formula & system & functional & remark & result \\
\hline
a-SiO2 with a surface OH coverage of 4.1 per nm² & reaction O-H* + Hf(NMe2)4 → O-Hf(NMe2)3* + HNMe2 (Hf(NMe2)4 = tetrakis(dimethylamido)hafnium) at a full inhibitor layer of trimethoxy(phenyl)silane (bound by SiPh(OMe)3 + H* → SiC8H11O2* + CH4O; 2.1 per nm²), 10 Pa gas pressure, 1.45 nm² cell & transition-state theory on HSE06-D3(BJ)//r²SCAN+rVV10 & not checked against measurements; one patch of a glass that a learned potential made; the slab has a lower form; the top may be a constrained point on the way into the layer; with estimated vibrations & Arrhenius activation energy of the surface reaction starting from the adsorbed state at 250 °C 0.85 eV; log10 of the rate constant from the adsorbed state in s⁻¹ at 250 °C 0.2; common logarithm of the rate coefficient for the reverse process (per second) at 250 °C 3.0; log10 γ (γ = reaction probability per collision) at 250 °C -11.3 \\
Ru (0001), bare & reaction Ru(EtCp)2 → C14H17Ru* + H* (by C-H scission; Ru(EtCp)2 = bis(ethylcyclopentadienyl)ruthenium) at a full inhibitor layer of benzotriazole (bound by benzotriazole → C6H5N3*; 1.9 per nm²), 10 Pa gas pressure, 1.57 nm² cell & transition-state theory on r²SCAN+rVV10 & not checked against measurements; with estimated vibrations & Arrhenius activation energy of the surface reaction starting from the adsorbed state at 250 °C 0.16 eV; base-10 logarithm of the Arrhenius A factor for reaction from the adsorbed precursor state in s⁻¹ at 250 °C 12.8; log10 of the rate constant from the adsorbed state in s⁻¹ at 250 °C 11.3; common logarithm of the rate coefficient for the reverse process (per second) at 250 °C 8.4; log10 γ (γ = reaction probability per collision) at 250 °C 0.0 \\
amorphous Si3N4, surface groups: 4.3 NH2/nm² + 4.3 NH/nm² & reaction N-H* + HfCpCl3 → N-Hf(C5H5)Cl2* + HCl (HfCpCl3 = trichloro(cyclopentadienyl)hafnium) at a full inhibitor layer of acetic acid (bound by AcOH + NH2* → C2H3O2* + NH3; 4.3 per nm²), less one molecule per cell,, 10 Pa gas pressure, 1.16 nm² cell & transition-state theory on rev-vdW-DF2//r²SCAN+rVV10 & not checked against measurements; its edge-sharing tetrahedra may be unusually reactive; one patch of a glass that a learned potential made; the slab has a lower form; with estimated vibrations & Arrhenius activation energy of the surface reaction starting from the adsorbed state at 250 °C 1.58 eV; log10 of the rate constant from the adsorbed state in s⁻¹ at 250 °C -2.1; log10 γ (γ = reaction probability per collision) at 250 °C -12.4 \\